{"formula": "orthorhombic zinc metastannate (ZnSnO3)", "sg": "Pnma", "xc": "r2SCAN meta-GGA", "number of electrons in occupied 2p states per O atom": 5.1, "band center ε_2p − E_VBM of occupied O states [eV]": -2.29}
{"formula": "rhombohedral As1 Cl6 Na2 Tl1", "sg": "R3", "xc": "r²SCAN+rVV10", "number of electrons in occupied 6s states per Tl atom": 1.9, "band center ε_6s − E_VBM of occupied Tl states [eV]": -3.34, "number of electrons in occupied 6p states per Tl atom": 0.7, "number of electrons in occupied 4s states per As atom": 2.0, "band center ε_4s − E_VBM of occupied As states [eV]": -9.37, "number of electrons in occupied 4p states per As atom": 2.2}
{"formula": "tetragonal Cu1 La2 Ni3 Si4", "sg": "P-4m2", "xc": "r2SCAN meta-GGA", "number of electrons in occupied 3d states per Cu atom": 9.6, "occupied Cu 3d band center relative to the Fermi level [eV]": -3.57, "number of electrons in occupied 3p states per Si atom": 3.0, "occupied Si 3p band center relative to the Fermi level [eV]": -3.15}
{"formula": "tetragonal Fe1 V8", "sg": "I4/mmm", "xc": "r2SCAN meta-GGA", "number of electrons in occupied 3d states per V atom": 4.0, "occupied V 3d band center relative to the Fermi level [eV]": -1.45, "number of electrons in occupied 3d states per Fe atom": 6.8, "occupied Fe 3d band center relative to the Fermi level [eV]": -2.23}